Formula; Space group; System; Method; Remark; Result
4H-CSi; -; substitutional Ti impurity at the Si site paired with the O interstitial, 4H polytype, charge +1, Cs symmetry, local vibrational mode: the 2nd highest of 2, mostly of atoms other than the defect's O; RPBE at r²SCAN's lattice; may lie within the host's longitudinal optical band; ω_harm 956 1/cm
hydroxylated (101) face of α-cristobalite SiO2 with 4.9 OH nm⁻² present as single silanols; -; "band of the bend of CH bonded to two C and Ru (mixed with the Si-O stretch of OH bonded to Ru and Si; the 5th highest in wavenumber of 5 such; 6 modes per cell) at the reacting site after the step O-H* + RuCp2 → O-Ru(C5H5)* + CpH, A_cell = 1.6 nm²"; rev-vdW-DF2; "such values missed their lab check in r2SCAN+rVV10; the product may have lower forms"; intensity-weighted centroid of the harmonic frequencies 815 1/cm
Mo(110) with no preadsorbed species; -; "band of the C-H stretch of CH bonded to two C and two Mo (the lower in wavenumber of 2 such; one mode per cell) at the reacting site after the step aniline → NHPh* + H* (aniline dissociates at a bond to H), A_cell = 1.1 nm²"; r²SCAN+rVV10; "such values missed their lab check in r2SCAN+rVV10; the product may have lower forms"; "harmonic vibrational wavenumber ν̃ 2913 1/cm; fundamental frequency in the Morse oscillator model 2768 1/cm; vibrational wavenumber in the harmonic approximation with hydrogen exchanged for deuterium 2146 1/cm"
amorphous InGaZnO4 surface model (OH coverage = 6.9 nm⁻²); -; "band of the Ga-O stretch of OH bonded to Ga (the lower in wavenumber of 2 such; one mode per cell) at the reacting site before the step O-H* + SiMe3(NMe2) → O-SiMe3* + HNMe2, A_cell = 1.2 nm²"; rev-vdW-DF2; "such values missed their lab check in r2SCAN+rVV10; one small patch, and a learned potential made the glass"; harmonic vibrational wavenumber ν̃ 589 1/cm
Ir(111) with no preadsorbed species; -; band of the Ir-C stretch of CH3 bonded to Al and Ir (one mode per cell) at the reacting site before the step Cl* + AlMe2* → AlMe2Cl (earlier: AlMe2Cl monomer dissociates at its bond to Cl), A_cell = 1.0 nm²; DFT (PBEsol); such values missed their lab check in r2SCAN+rVV10; harmonic vibrational wavenumber ν̃ 451 1/cm
monoclinic HfO2; -; substitutional Si impurity at the Hf site paired with a missing Hf atom, charge -3, C1 symmetry, local vibrational mode: the 3rd highest of 3, mainly a stretch of O-Si; DFT (r2SCAN); "its lab check passed, but had no case like this; may lie within the host's longitudinal optical band"; "ω_harm 863 1/cm; wavenumber ν̃ in the harmonic approximation (Si-30 replacing Si-28 on the defect's Si site) 857 1/cm; harmonic LVM frequency with one ¹⁶O located 1.66 Å from the defect Si replaced by ¹⁸O 834 1/cm"
bare Si(001) slab with the (2×1) reconstruction; -; "band of the rock of CH3 bonded to Ge (mixed with the scissor of GeH2 bonded to C and Si; the higher in wavenumber of 2 such; one mode per cell) at the reacting site after the step GeH3CH3(g) → GeH2CH3* + H* (at the two atoms of one dimer (bare Si and bare Si)), A_cell = 2.4 nm²"; DFT (PBEsol); the product may have lower forms; harmonic vibrational wavenumber ν̃ 839 1/cm
C; Fd-3m; S on C's site next to interstitial H, charge +1, C3v symmetry, local vibrational mode: the highest of 2, mainly a stretch of S-H; DFT (r2SCAN); -; "ω_harm 3166 1/cm; ω_harm (defect H → D) 2267 1/cm; harmonic frequency with ³⁴S substituted for ³²S at a site 1.27 Å from the defect's H 3164 1/cm"
H–Ge(100)(2×1) with one Ge–H bond per dimer atom; -; "band of the scissor of CH2 bonded to C and N (mixed with the antisymmetric deformation of CH3 bonded to N; one mode per cell) at the reacting site after the step Ge-H* + Hf(NEtMe)4 → Ge-NEtMe* + HfH(NEtMe)3, A_cell = 1.3 nm²"; DFT (PBEsol); the product may have lower forms; harmonic vibrational wavenumber ν̃ 1391 1/cm
wurtzite GaN; P63mc; Cd on Ga's site next to interstitial F, charge -1, C1 but nearly Cs symmetry, local vibrational mode: the 6th highest of 8, in a phonon gap; DFT (r2SCAN); its lab check passed, but had no case like this; "ω_harm 429 1/cm; harmonic LVM frequency for ¹⁵N instead of ¹⁴N at one nitrogen located 2.27 Å from the defect fluorine 426 1/cm"
β-Si3N4(10-10) with 4.5 NH2 and 4.5 NH per nm²; -; band of the bend of NH bonded to two Si (5 modes per cell) at the reacting site before the step N-H* + HfCl4 → N-HfCl3* + HCl, 1.3 nm² cell; DFT (PBEsol); such values missed their lab check in r2SCAN+rVV10; intensity-weighted centroid of the harmonic frequencies 1134 1/cm
Ru(0001) with no preadsorbed species; -; "band of the antisymmetric C-H stretch of CH2 bonded to C and Zn (mixed with the antisymmetric C-H stretch of CH3 bonded to C; one mode per cell) at the reacting site after the step ZnEt2 → ZnEt* + Et*, A_cell = 1.0 nm²"; DFT (PBEsol); "such values missed their lab check in r2SCAN+rVV10; the product may have lower forms"; harmonic vibrational wavenumber ν̃ 3015 1/cm